First-principles data

LDA run on SnAuCu [I4/mmm], (100) surface plane, 6.1 Å film finished: specific surface energy = 1.32 J/m^2
PBEsol run on W2VTa3 [P4/mmm], (110) surface plane, 9.0 Å film finished: specific surface energy = 2.92 J/m^2
vdW-DF-cx run on In2MgSr3 [P4/mmm], (110) surface plane, 11.5 Å film (remark: doubtful: it includes the strain energy of another functional's geometry) finished: specific surface energy = 0.75 J/m^2
SevenNet-0 (machine-learned potential) run on CuPbF4 [C2/m], (010) surface plane, 11.5 Å film (remark: doubtful: the cells may differ in a second way, such as a distortion that only some of them made, so their differences needn't come from the stated change) finished: specific surface energy = 0.27 J/m^2
HSE06 run on Zn5MgO6 [C2/m], (100) surface plane, 6.4 Å film finished: specific surface energy = 0.70 J/m^2
AM05 run on ZnZr2C [Cmcm], (001) surface plane, 6.8 Å film (remark: doubtful: it includes the strain energy of another functional's geometry) finished: specific surface energy = 1.90 J/m^2
r²SCAN run on Zr2MgN [R3m], (11-20) surface plane, 4.9 Å film finished: specific surface energy = 1.69 J/m^2
PBEsol run on ordered Hf0.5Ti1.5P [I4mm], (100) surface plane, 5.4 Å film finished: specific surface energy = 2.21 J/m^2